First-principles data

r²SCAN gives Y2NiPd3Ge4 (P-4m2) an Y 4d orbital occupancy per atom of 2.0, a normalized first moment of the occupied Y 4d projected density of states about EF of -2.51 eV, a Ni 3d orbital occupancy per atom of 8.9, a normalized first moment of the occupied Ni 3d projected density of states about EF of -1.82 eV, a Pd 4d orbital occupancy per atom of 9.2 and a normalized first moment of the occupied Pd 4d projected density of states about EF of -3.97 eV.

r2SCAN+U gives clinopyroxene NaGe2VO6 a Ge 4s orbital occupancy per atom of 0.5, a germanium 4s band centre (filled states only, valence band top at zero) of -8.96 eV, a Ge 4p orbital occupancy per atom of 1.0, a germanium 4p band centre (filled states only, valence band top at zero) of -5.87 eV, a V 3d orbital occupancy per atom of 3.1 and a vanadium 3d band centre (filled states only, valence band top at zero) of -2.04 eV.

r²SCAN gives Na3Gd(PO4)2 (P-1) an O 2p orbital occupancy per atom of 5.0 and an oxygen 2p band centre (filled states only, valence band top at zero) of -2.48 eV.

r²SCAN gives ZnRhF7 (Imma) a Zn 3d orbital occupancy per atom of 9.9, a zinc 3d band centre (filled states only, valence band top at zero) of -3.35 eV, a Rh 4d orbital occupancy per atom of 6.3, a rhodium 4d band centre (filled states only, valence band top at zero) of -4.48 eV, a F 2p orbital occupancy per atom of 5.5 and a fluorine 2p band centre (filled states only, valence band top at zero) of -3.20 eV.

r2SCAN+rVV10 gives C8H16N2O6 (P21/c) a C 2p orbital occupancy per atom of 2.5, a carbon 2p band centre (filled states only, valence band top at zero) of -6.19 eV, a H 1s orbital occupancy per atom of 0.5, a hydrogen 1s band centre (filled states only, valence band top at zero) of -6.76 eV, an O 2p orbital occupancy per atom of 4.8 and an oxygen 2p band centre (filled states only, valence band top at zero) of -4.22 eV.

r²SCAN predicts that NaPdO(AsO4) (C2/c) has a Pd 4d orbital occupancy per atom of 7.9, a normalized first moment of the occupied Pd 4d projected density of states about EF of -4.58 eV, an As 4s orbital occupancy per atom of 0.6, a normalized first moment of the occupied As 4s projected density of states about EF of -10.55 eV, an As 4p orbital occupancy per atom of 1.2 and a normalized first moment of the occupied As 4p projected density of states about EF of -6.64 eV.

r2SCAN+rVV10 gives C17H13BrClNO (P-1) a N 2p orbital occupancy per atom of 4.0, a nitrogen 2p band centre (filled states only, valence band top at zero) of -5.35 eV, a Br 4p orbital occupancy per atom of 5.0, a bromine 4p band centre (filled states only, valence band top at zero) of -3.01 eV, a Cl 3p orbital occupancy per atom of 5.0 and a chlorine 3p band centre (filled states only, valence band top at zero) of -4.07 eV.

r²SCAN gives YTiTaO6 (yttrium titanium tantalate) (P2_1/c) an Y 4d orbital occupancy per atom of 1.1, an yttrium 4d band centre (filled states only, valence band top at zero) of -2.65 eV, a Ti 3d orbital occupancy per atom of 1.9, a titanium 3d band centre (filled states only, valence band top at zero) of -2.74 eV, a Ta 5d orbital occupancy per atom of 2.3 and a tantalum 5d band centre (filled states only, valence band top at zero) of -3.58 eV.

r²SCAN gives CaY2Ir9 (R-3m) an Y 4d orbital occupancy per atom of 2.1, a normalized first moment of the occupied Y 4d projected density of states about EF of -2.74 eV, an Ir 5d orbital occupancy per atom of 7.9 and a normalized first moment of the occupied Ir 5d projected density of states about EF of -3.11 eV.

r²SCAN gives Mg16AuAl12 (Cm) an Au 5d orbital occupancy per atom of 9.7, a normalized first moment of the occupied Au 5d projected density of states about EF of -5.56 eV, an Al 3p orbital occupancy per atom of 3.0 and a normalized first moment of the occupied Al 3p projected density of states about EF of -3.29 eV.

r²SCAN predicts that MgPdPt (P6_3/mmc) has a Pd 4d orbital occupancy per atom of 9.6, a normalized first moment of the occupied Pd 4d projected density of states about EF of -2.90 eV, a Pt 5d orbital occupancy per atom of 9.3 and a normalized first moment of the occupied Pt 5d projected density of states about EF of -2.81 eV.

r²SCAN gives Sc3Pd2Zn (P4/mmm) a Sc 3d orbital occupancy per atom of 1.9, a normalized first moment of the occupied Sc 3d projected density of states about EF of -2.10 eV, a Pd 4d orbital occupancy per atom of 9.3, a normalized first moment of the occupied Pd 4d projected density of states about EF of -3.70 eV, a Zn 3d orbital occupancy per atom of 9.9 and a normalized first moment of the occupied Zn 3d projected density of states about EF of -7.30 eV.